DFT results

Within r2SCAN and r2SCAN+rVV10, ZnBeTe2 in I-42d is found to have a highest polar longitudinal frequency of 465 cm-1.
Within r2SCAN and r2SCAN+rVV10, BaMg$_2$P$_2$ in P-3m1 is found to have a highest polar longitudinal frequency of 372 cm-1.